Calculations on a (10-10)-oriented surface of scandium indium nitride (Sc₂InN₃) (space group P-3m1) (thickness t = 8.5 Å) with GGA-PBE yield an IP of 3.71 eV.
With GGA-PBEsol, we obtain for a (10-10)-oriented surface of Pt-Al compound Pt₂Al₃ (space group P-3m1) (thickness t = 3.7 Å) (remark: doubtful: it includes the strain energy of another functional's geometry) a surface energy σ of 2.13 J/m^2.
With GGA-PBE, we obtain for the (110) surface of L10 NiCu (space group P4/mmm) (7.0 Å film) a work function φ of 4.62 eV.
With HSE, we obtain for a (010) surface slab of KO₃Cl (≈11 Å thick, O → S substitution at the outermost O sites) a computed E_gap of 4.71 eV.
Calculations on a neutral Te self-interstitial in ordered HfS₀.₅Se₀.₅Te (space group Cm) (vs. pure elements, 36 atoms/cell) with r²SCAN (remark: doubtful: it includes the strain energy of another functional's geometry) yield a formation energy of 2.78 eV.
With GGA-PBE, we obtain for the (010) surface of monoclinic ZrO2 (space group P21/c) (5.2 Å film) an average nearest-neighbour interatomic distance of 1.974 Å, a distance between the top and bottom atomic planes of the slab of 4.146 Å and a shortest interatomic distance of 1.928 Å.
With optB88-vdW, we obtain for the neutral S vacancy (site 2 of 2) in Pt₃S₂Se₄ (space group P3m1) (vs. pure elements, 36 atoms/cell) (remark: doubtful: it includes the strain energy of another functional's geometry) a formation energy of 2.01 eV.
With revPBE+SOC, we obtain for a (001) surface slab of Zr-Ni compound ZrNi (approximately 8 Å thick) an electronic density of states near the Fermi level (within about 0.2 eV) of 0.946 states/eV per atom.
Calculations on a sheet of SbP2 (space group P21/m) (2 layers) with DFT-LDA yield a work function φ of 4.51 eV.
Calculations on Zn on the Al site (site 1 of 3) in ordered Al₁.₅Ga₀.₅O₃ (space group Cm) (substitution level 1/9) with r²SCAN (remark: doubtful: it includes the strain energy of another functional's geometry) yield a substitution energy E_sub of 6.38 eV.
Calculations on a 2H-zinc sulfide(11-20) slab (thickness t = 5.8 Å) with HSE06@PBE yield a CBM depth below vacuum of 3.23 eV. In experiments on ZnS (zincblende, F-43m), the electron affinity is 3.9 eV.
Calculations on the neutral Mo vacancy in Nb-Mo-Al compound NbMoAl₁₀ (space group R-3) (48 atoms per supercell) with r²SCAN yield a mean outward displacement of first-shell atoms from the defect site of 0.014 Å and a maximum change in position of a host atom of 0.101 Å.
Calculations on the neutral Pt vacancy in Pt-Pd-Ni compound PtPdNi₂ (space group Pmmm) (vs. pure elements, 32 atoms/cell) with GGA-PBE yield a formation energy of 1.72 eV.
With GGA-PBEsol, we obtain for the (11-20) surface of KScO2 (space group R-3m) (7.9 Å film) an IP of 3.47 eV.
Calculations on a neutral Hf self-interstitial in ordered HfS₀.₅SeTe₀.₅ (space group P3m1) (24 atoms per supercell) with r²SCAN+D3(BJ) yield a maximum change in position of a host atom of 2.719 Å.
With DFT-LDA, we obtain for cadmium nickel bromide (CdNi₂Br₆) (space group C2/m) a net magnetization of 0.44 μ_B/atom.